Al2O3 (amorphous, 7.2 surface F per nm²), surface F atom (bonded to 2 Al; 0.1 Å above the adsorbate-free surface's top heavy atom) beside intact adsorbed WF6, areal coverage of 0.90 per square nanometer by HSE06 ΔSCF on r2SCAN+rVV10 geometries (remark: its lab check passed, but had no case like this; one small patch, and a learned potential made the glass; the surface is metastable, as it has a lower form; a bond of the surface opens) → BE(F 1s) relative to E_vac of the surface prior to adsorption (single-line experimental calibration) 693.00 eV